crystal, space group, functional, result
orthorhombic MgRuSi, Pnma, r2SCAN meta-GGA, bare intraband plasma frequency ħω_p 3.08 eV; smallest eigenvalue of the unscreened plasma frequency tensor 2.97 eV; lowest volume plasmon energy Ep 19.19 eV; −Re(ε)/Im(ε) at a wavelength of 633 nm 0.21; solar absorptance at zero transmittance 45 %; luminous transmittance of a 10 nm thick film 30 %
cubic MgCuAuGa, F-43m, r2SCAN meta-GGA, bare intraband plasma frequency ħω_p 7.87 eV; lowest volume plasmon energy Ep 13.73 eV; −Re(ε)/Im(ε) at a wavelength of 633 nm 0.00; solar absorptance at zero transmittance 29 %; luminous transmittance of a 10 nm thick film 14 %; mean imaginary dielectric constant ε₂ due to interband transitions at wavelengths of 800 to 2500 nm 14
tetragonal LaCuAs2, I4/mmm, r2SCAN meta-GGA, bare intraband plasma frequency ħω_p 4.72 eV; smallest eigenvalue of the unscreened plasma frequency tensor 0.90 eV; lowest volume plasmon energy Ep 14.74 eV; solar absorptance at zero transmittance 49 %; luminous transmittance of a 10 nm thick film 35 %; width of the hyperbolic region 0.88 eV
tetragonal BaMgRh, P4/nmm, r2SCAN meta-GGA, bare intraband plasma frequency ħω_p 3.60 eV; smallest eigenvalue of the unscreened plasma frequency tensor 2.35 eV; lowest volume plasmon energy Ep 7.48 eV; −Re(ε)/Im(ε) at a wavelength of 633 nm 0.17; solar absorptance at zero transmittance 45 %; luminous transmittance of a 10 nm thick film 28 %
SrYAgSn, F-43m, r2SCAN meta-GGA, bare intraband plasma frequency ħω_p 2.96 eV; lowest volume plasmon energy Ep 11.53 eV; solar absorptance at zero transmittance 48 %; luminous transmittance of a 10 nm thick film 26 %; mean imaginary dielectric constant ε₂ due to interband transitions at wavelengths of 800 to 2500 nm 19
tetragonal Ag2Sn, I4/mmm, r2SCAN meta-GGA, bare intraband plasma frequency ħω_p 7.60 eV; smallest eigenvalue of the unscreened plasma frequency tensor 6.23 eV; lowest volume plasmon energy Ep 9.73 eV; −Re(ε)/Im(ε) at a wavelength of 633 nm 0.44; solar absorptance at zero transmittance 27 %; luminous transmittance of a 10 nm thick film 22 %
tetragonal Hf2Pt3, I4/mmm, r2SCAN meta-GGA, bare intraband plasma frequency ħω_p 4.88 eV; smallest eigenvalue of the unscreened plasma frequency tensor 4.13 eV; lowest volume plasmon energy Ep 12.70 eV; solar absorptance at zero transmittance 51 %; luminous transmittance of a 10 nm thick film 42 %; width of the hyperbolic region 0.00 eV
orthorhombic CaPt5Ge2, Immm, r2SCAN meta-GGA, bare intraband plasma frequency ħω_p 3.88 eV; smallest eigenvalue of the unscreened plasma frequency tensor 3.17 eV; lowest volume plasmon energy Ep 14.87 eV; −Re(ε)/Im(ε) at a wavelength of 633 nm 0.01; solar absorptance at zero transmittance 42 %; luminous transmittance of a 10 nm thick film 21 %
Y6Ge2SbS3, C2/m, r2SCAN meta-GGA, bare intraband plasma frequency ħω_p 3.17 eV; smallest eigenvalue of the unscreened plasma frequency tensor 3.01 eV; lowest volume plasmon energy Ep 16.04 eV; solar absorptance at zero transmittance 63 %; luminous transmittance of a 10 nm thick film 44 %; width of the hyperbolic region 0.00 eV
BaNiGa3, I4mm, r2SCAN meta-GGA, bare intraband plasma frequency ħω_p 4.86 eV; smallest eigenvalue of the unscreened plasma frequency tensor 4.07 eV; lowest volume plasmon energy Ep 11.79 eV; −Re(ε)/Im(ε) at a wavelength of 633 nm 0.47; solar absorptance at zero transmittance 38 %; luminous transmittance of a 10 nm thick film 32 %
tetragonal YPd5Al, P4/mmm, r2SCAN meta-GGA, bare intraband plasma frequency ħω_p 4.22 eV; smallest eigenvalue of the unscreened plasma frequency tensor 4.09 eV; lowest volume plasmon energy Ep 8.89 eV; interband transition threshold 0.32 eV; solar absorptance at zero transmittance 48 %; luminous transmittance of a 10 nm thick film 19 %
cubic CaScAgAu, F-43m, r2SCAN meta-GGA, bare intraband plasma frequency ħω_p 5.62 eV; lowest volume plasmon energy Ep 11.61 eV; −Re(ε)/Im(ε) at a wavelength of 633 nm 0.71; solar absorptance at zero transmittance 35 %; luminous transmittance of a 10 nm thick film 48 %; mean imaginary dielectric constant ε₂ due to interband transitions at wavelengths of 800 to 2500 nm 12
Sc8SiAs3Te4, R-3m, r2SCAN meta-GGA, bare intraband plasma frequency ħω_p 3.52 eV; smallest eigenvalue of the unscreened plasma frequency tensor 2.61 eV; lowest volume plasmon energy Ep 16.83 eV; solar absorptance at zero transmittance 61 %; luminous transmittance of a 10 nm thick film 41 %; width of the hyperbolic region 0.19 eV
tetragonal Sc2ZrPt2, P4/mbm, r2SCAN meta-GGA, bare intraband plasma frequency ħω_p 3.13 eV; smallest eigenvalue of the unscreened plasma frequency tensor 3.07 eV; lowest volume plasmon energy Ep 11.80 eV; −Re(ε)/Im(ε) at a wavelength of 633 nm 0.24; solar absorptance at zero transmittance 40 %; luminous transmittance of a 10 nm thick film 27 %
Ca4ScTe5, I4/mmm, r2SCAN+rVV10, bare intraband plasma frequency ħω_p 1.95 eV; smallest eigenvalue of the unscreened plasma frequency tensor 0.72 eV; lowest volume plasmon energy Ep 14.43 eV; interband transition threshold 0.61 eV; solar absorptance at zero transmittance 77 %; luminous transmittance of a 10 nm thick film 84 %
tetragonal CaZrPt2, P4/mmm, r2SCAN meta-GGA, bare intraband plasma frequency ħω_p 5.13 eV; smallest eigenvalue of the unscreened plasma frequency tensor 4.59 eV; lowest volume plasmon energy Ep 12.23 eV; −Re(ε)/Im(ε) at a wavelength of 633 nm 0.31; solar absorptance at zero transmittance 42 %; luminous transmittance of a 10 nm thick film 38 %